{"formula": "dissociation of adsorbed N₂H₄ into 2 adsorbed NH₂ on Ru(0001) with 9.8 preadsorbed CO per nm²", "case": "cell cross-section 1.02 nm^2", "xc": "RPBE//rev-vdW-DF2", "remark": "any barrier to entering the layer is left out", "transition-state energy relative to the gas-phase reactant [eV]": 0.04}